crystal  symmetry  case  method  result
BaCa2La  P4/mmm, tetragonal  -  PBEsol  lowest zone-center optical phonon frequency (negative if imaginary) 44.56 cm-1
CdSe3TeZn3  Cm, monoclinic  -  HSE06  lowest zone-center optical phonon frequency (negative if imaginary) 35.64 cm-1
InOSn3  Pm-3m, cubic  -  HSE06  lowest zone-center optical phonon frequency (negative if imaginary) -217.0 cm-1
Br2CdCl2K2  C2/m, monoclinic  -1.5% biaxial strain in the (001) plane  PET-OMAD-S (machine-learned potential)  lowest zone-center optical phonon frequency (negative if imaginary) 51.00 cm-1
ordered Nb0.75Ta0.25Mo  P4/mmm, tetragonal  -  MACE-MPA-0 (machine-learned potential)  lowest zone-center optical phonon frequency (negative if imaginary) 53.05 cm-1
TiTa2W3  Amm2  -  EAM (force field)  lowest zone-center optical phonon frequency (negative if imaginary) 80.28 cm-1
RhCu2Al  P4/mmm  -  PET-OMAD-S (machine-learned potential)  lowest zone-center optical phonon frequency (negative if imaginary) 169.8 cm-1
ordered CdSe0.8Te0.2  R3m, rhombohedral  -  PBEsol  lowest zone-center optical phonon frequency (negative if imaginary) 21.74 cm-1; direction-averaged lattice contribution to the thermal conductivity at room temperature 4.791 W/m·K; κph(300 K) perpendicular to the c axis 5.068 W/m·K; lattice contribution to the c-axis thermal conductivity at room temperature 4.237 W/m·K; direction-averaged lattice contribution to the thermal conductivity at room temperature with every element isotopically pure 4.877 W/m·K
FeSi-type GeRu  -  +1% uniaxial strain along [110], other dimensions held  SevenNet-0 (machine-learned potential)  lowest zone-center optical phonon frequency (negative if imaginary) 67.13 cm-1
Ti2CuNi3Al2  P-4m2  -  MACE-MPA-0 (machine-learned potential)  lowest zone-center optical phonon frequency (negative if imaginary) 61.97 cm-1
NiAs-type AuSn  -  +2.4% biaxial strain in the (0001) plane, other dimensions held  HSE06  lowest zone-center optical phonon frequency (negative if imaginary) 42.21 cm-1
Ir2PdZr  P4/mmm, tetragonal  on the lattice of ZrIr2Ni  HSE06  lowest zone-center optical phonon frequency (negative if imaginary) 148.0 cm-1